Task: estimate the r2SCAN meta-GGA result for Mg segregant at the Σ3 (111)[11̄0] STGB in bcc Mo (optimal segregation site, A = 0.69 nm² per solute atom).
Answer: distance from the Mg solute to the nearest Mo atom 2.84 angstrom, net atomic charge of the Mg solute (Bader) 1.55 e and Voronoi volume VV of solute Mg 18.8 Å^3